formula & symmetry & case & functional & remark & result \\
\hline
AuCuIn$_{4}$ & I422 & (1 0 0)-oriented surface, 10.2 Å thick film & GGA-PBEsol & - & work function 4.1 eV \\
SnSiO4 & Cmmm & (010) surface, 9.7 Å film & LDA & - & electron affinity 5.9 eV \\
TaVN$_{2}$ & Imm2 & - & GGA-PBE & - & energy of formation -1.2 eV per atom \\
RbLaF$_{4}$ & R-3m & - & PET-MAD-S 1.6+D3(BJ) (machine-learned potential) & - & lowest optical phonon at the zone centre (negative if imaginary) 68.00 cm⁻¹ \\
ordered Hf$_{0.5}$Zr$_{0.5}$SSe & P-3m1 & As at the S position, on 1 of 8 sublattice sites & PBE+D3(BJ) & - & lattice constant a 3.661 Å; lattice constant c 11.70 Å; mean distance from the doped site to its 3 nearest neighbours 2.670 Å; change in volume per atom -1.340 % \\
ordered LiCl$_{0.5}$I$_{0.5}$ & R-3m & (11-20)-oriented surface, 6.0 Å thick film & HSE & - & computed smallest direct gap 4.460 eV \\
Al$_{2}$CS & R3m & (11-20)-oriented surface, 10.2 Å thick film & GGA-PBEsol & - & mean distance to the nearest neighbour 1.966 Å; distance between the film's outermost nuclei 9.224 Å; shortest distance between two atoms 1.705 Å \\
ordered Ga$_{1.5}$Al$_{0.5}$O$_{3}$ & Cm & neutral O vacancy (site 3 of 6), 40-atom supercell, referenced to the pure elements & PBE+D3 & doubtful: it includes the strain energy of another functional's geometry & defect formation energy 4.9 eV \\
Na3AlP2 & C2/c & - & PBEsol0 & - & computed widest gap near the Fermi level 2.848 eV; computed gap between filled and empty levels 2.848 eV \\
GeSiN2O & Cm & (010) surface, 4.5 Å film & HSE03 & - & computed smallest direct gap 1.558 eV \\
MnZnBr$_{4}$ & P2/m & ultrathin sheet, 2-layer slab & HSE & - & largest spin moment on one atom 4.541 μB \\
BiSbTe$_{3}$ & - & ultrathin sheet & PW91 & - & electron affinity 4.4 eV \\